PBEsol predicts that the (110) face of SrCa2Al [P4mm] (5.4 Å film) has a γ_surf of 0.55 J m⁻².